DFT results

Experiment gives LaAlO3 (R-3c) a density of 6.51 g/cm³ (pseudocubic perovskite, single crystal, 298 K) and a = 3.79 Å (pseudo-cubic perovskite, single crystal, pseudo-cubic lattice parameter). With GGA-PBE, we obtain for rhombohedral perovskite LaAlO3 a density ρ of 6.395 g/cm³, a mean nearest-neighbor separation of 2.034 angstrom, a lattice parameter along the a axis of 5.404 angstrom, a c of 13.18 angstrom and an average of the 6 shortest interatomic distances from the Al site of 1.919 angstrom.

With LDA, we obtain for monoclinic Cu2SnS3 (Cm) (-1% strain applied along the [100] axis) a mean density of states in a window of roughly ±0.4 eV centred on EF of 0.358 states/eV per atom.